Computed values

| compound | symmetry | functional | result |
|---|---|---|---|
| CsNa2Cl3·2H2O | C2/c | DFT (r2SCAN) | effective mass of holes normal to the (100) plane 1.0 m_e |
| ScTe5 | Cmcm | r²SCAN+rVV10 | R(450 nm) 37 %; R(550 nm) 47 %; R(633 nm) 52 %; R(650 nm) 52 % |
| CrPd5Au2 | I4/mmm | DFT (r2SCAN) | shortest Cr–Pd distance 2.79 Å; shortest Pd–Au distance 2.79 Å; NN Pd–Pd separation 2.79 Å |
| Ba3In4Sn7 | C2/m, #12 | DFT (r2SCAN) | 5s-projected electron count per Sn site in the occupied bands 1.6; occupied Sn 5s band centre relative to EF -7.01 eV; 5p-projected electron count per Sn site in the occupied bands 2.7; occupied Sn 5p band centre relative to EF -2.77 eV |
| Na2TlSbF6 | R3, #146 | r²SCAN shifted to the HSE06 gap | refractive index extrapolated to infinite wavelength 1.64; optical permittivity ε_opt 2.68; 589 nm refractive index 1.66; Δn (long-wavelength limit) 0.034; birefringence at 589 nm 0.037; Abbe value 32 |
| La2Rh2Ga3 | C2/m | DFT (r2SCAN) | density of electronic states at εF 0.61 per eV per atom |
| CaNi4As2 | P42/mnm, #136 | DFT (r2SCAN) | ε2 at 3 eV excluding the intraband (Drude) term 8.2; ε2 at 5 eV excluding the intraband (Drude) term 5.7 |
| K2TlBi | Pbcm, #57 | r²SCAN+rVV10 | partial DOS of Tl 6s states at EF per eV and Tl atom 0.043; partial DOS of Tl 6p states at EF per eV and Tl atom 0.22; partial DOS of Bi 6s states at EF per eV and Bi atom 0.005; partial DOS of Bi 6p states at EF per eV and Bi atom 0.92 |